DFT-PBE gives the (010) surface of NbW2Mo2 in Fmmm (6.7 Å film) a work function Φ of 4.60 eV.

DFT-PBEsol gives Hg substituting for In (site 2 of 3) in a sheet of AlIn3Se4 (1 in 9) a work function Φ of 5.46 eV.

Experimentally, NiSi (Pnma) has a work function of 4.84 eV. r²SCAN+rVV10 gives MnP-type NiSi(110) surface in No. 62 (8.4-Å-thick slab) a work function Φ of 4.73 eV.

DFT-PBEsol gives a (10-10) slab of PtTe₂ (~10 Å thick, outermost Te replaced by Se) a work function Φ of 5.30 eV.

DFT-PBE predicts that the (110) surface of Ta2NbC3 in I4/mmm (4.5 Å film) has a work function Φ of 3.33 eV.

DFT (LDA) gives the (110) surface of Fe2CoCu in Pmmm (8.0 Å film) a work function Φ of 5.37 eV.

DFT-PBE predicts that a nanosheet of Mo₃ReS₈ in No. 6 (layer count 1) has a work function Φ of 4.31 eV.

DFT-r2SCAN predicts that Zr₃NbC₄(11-20) surface in No. 166 (8.2-Å-thick slab) has a work function Φ of 3.38 eV.

DFT (LDA) gives a nanosheet of GeBiSbTe₄ in No. 160 (layer count 2) (remark: doubtful) a work function Φ of 4.51 eV.

DFT-PBEsol gives PdNi(11-20) surface in No. 166 (8.1-Å-thick slab) a work function Φ of 4.50 eV.

r²SCAN+D3(BJ) predicts that a nanosheet of CdSiS₃ in No. 156 (layer count 1) (remark: doubtful) has a work function Φ of 4.95 eV.

DFT-PBEsol predicts that the (110) surface of Heusler Co2MnGa in Fm-3m (8.0 Å film) has a work function Φ of 4.77 eV.

revPBE gives WCu₅(10-10) surface in No. 182 (7.8-Å-thick slab) a work function Φ of 3.83 eV.

DFT-r2SCAN gives the (100) surface of WGeSn in C2/m (4.3 Å film) a work function Φ of 4.52 eV.

DFT-PBEsol gives the (100) surface of MnP in Pnma (5.1 Å film) a work function Φ of 4.95 eV.

DFT (LDA) gives NaMoO₂(11-20) surface in No. 166 (8.5-Å-thick slab) a work function Φ of 2.77 eV.

vdW-DF2 gives HfTaN₂(11-20) surface in No. 187 (6.1-Å-thick slab) a work function Φ of 3.80 eV.

RPBE predicts that LaIrSi₃(100) surface in No. 107 (8.6-Å-thick slab) has a work function Φ of 4.01 eV.

DFT (LDA) gives a nanosheet of Hf₂TaS₂Se₄ in No. 8 (layer count 1) a work function Φ of 5.30 eV.

HSE03 gives InTe(101) surface in No. 140 (10.7-Å-thick slab) a work function Φ of 4.20 eV.

DFT-PBEsol gives CoPd(11-20) surface in No. 187 (5.3-Å-thick slab) a work function Φ of 4.65 eV.

DFT-r2SCAN predicts that Ag₂In(11-20) surface in No. 160 (9.1-Å-thick slab) has a work function Φ of 4.11 eV.

r²SCAN+D3(BJ)-ATM+SOC predicts that HfTiSi₂(010) surface in No. 26 (15.4-Å-thick slab) has a work function Φ of 3.97 eV.

DFT-PBE predicts that the (110) surface of NiCu3 in Pmmm (8.3 Å film) has a work function Φ of 4.85 eV.